With r2SCAN+rVV10, we obtain for Bi2Ga2In (No. 127) a K_0 of 46 GPa.
Calculations on UK2OS3 (No. 71) with r2SCAN+rVV10 yield a formation energy from the elements of -1.86 eV/atom.
Calculations on TiYAs2 (No. 166) with DFT-r2SCAN yield a principal component of the electric field gradient at the arsenic site of -0.54 ×10²¹ V/m², a η_Q(As) of 0.00, a size of the As NMR quadrupolar coupling C_Q of 4.03 MHz and a highest-frequency As NQR line of 2.01 MHz.
Calculations on BaFe2P2O8 (No. 1) with r2SCAN+U shifted to the HSE06 gap yield a zero-frequency electronic refractive index of 1.77, an electronic part of the relative permittivity (ε_el) of 3.15, a refractive index at 589 nm of 1.80, a Δn(λ → ∞) of 0.039, a birefringence (λ = 589 nm) of 0.051 and an Abbe value of 39.